Computed values

r2SCAN run on calcium tin lead telluride (Ca3Sn2PbTe6) in C2/m, monoclinic finished: lowest zone-center optical phonon frequency (negative if imaginary) = -35.14 cm-1
r²SCAN+SOC run on intermetallic MgLaCuAu in R3m, rhombohedral finished: heat of formation = -0.49 eV per atom
PBEsol+D3 run on InZnAsSe in R3m, rhombohedral finished: lowest zone-center optical phonon frequency (negative if imaginary) = 45.55 cm-1
PBEsol run on copper scandium indium oxide (Cu3Sc2InO6) in C2/m, monoclinic (remark: doubtful: it relaxed to a cell whose proportions differ from the given one's by over 8%) finished: average electron effective mass = 0.74 mₑ
MACE-MPA-0 (machine-learned potential) run on Sr6AlFeO2 in Fm-3m finished: lowest zone-center optical phonon frequency (negative if imaginary) = -32.58 cm-1
PBEsol run on gallium indium phosphide (GaInP2) in C2/m, monoclinic (remark: doubtful) finished: low-frequency dielectric constant = 14.9
r2SCAN run on Mo2RuRh3Si2 in I4mm, -2.4% uniaxial strain along [110] finished: lattice parameter along the a axis = 3.903 angstrom, cell length c = 13.98 angstrom, density = 10.26 g cm⁻³, avg. NN distance rNN = 2.512 angstrom, shortest Ru nearest-neighbour distance = 2.435 angstrom, longest Ru bond length in the first coordination shell = 2.435 angstrom
PET-OMat-S (machine-learned potential) run on copper tin antimonide (CuSn2Sb) in R-3m, rhombohedral (remark: without LO-TO splitting) finished: highest phonon wavenumber at q = 0 (without LO–TO splitting) = 137 cm-1
rSCAN run on magnesium lead tin sulfide (Mg2PbSnS4) in P2/m, monoclinic finished: calculated electronic band gap = 0.86 eV
HSE06 run on Zn2Rb2OSe2 in C2/m, monoclinic, +1% [100] uniaxial strain finished: calculated minimum vertical band gap = 2.984 eV
GFN1-xTB (tight binding) run on AlGa2P2As in P3m1, trigonal, ε_biax = +1.2% in the (0001) plane finished: E(ε) − E(0) = 2.698 meV/atom, half-trace of the in-plane stress tensor (compression negative) = 1.620 GPa
PBEsol run on tin lead silicide (Sn3Pb2Si3) in P3m1, trigonal, in the unit cell of Sn3Ge2Si3 finished: density of states within about 0.2 eV of the Fermi energy = 0.144 states/eV per atom
r2SCAN run on Al5N2P2Sb in R3m, rhombohedral, in the unit cell of Ga5N2P2Sb (remark: without LO-TO splitting) finished: highest phonon wavenumber at q = 0 (without LO–TO splitting) = 713 cm-1
r2SCAN run on silver aluminum gallium selenide (Ag3AlGa2Se6) in C2, monoclinic finished: directionally averaged hole effective mass (harmonic mean) = 0.256 mₑ, highest zone-center phonon frequency of the computed cell = 355.2 cm-1, energy of mixing ΔE_mix (reference states: AgAlSe2 and AgGaSe2, both in space group P-4m2) = 0.982 meV/atom
r2SCAN run on RbSnInF6 in P1 (remark: doubtful; without LO-TO splitting) finished: highest phonon wavenumber at q = 0 (without LO–TO splitting) = 530 cm-1
PBEsol run on intermetallic AlPd2Cu in Fm-3m, cubic finished: density of states within about 0.2 eV of the Fermi energy = 0.422 states/eV per atom, average electron speed at the Fermi level = 7.141 10⁵ m/s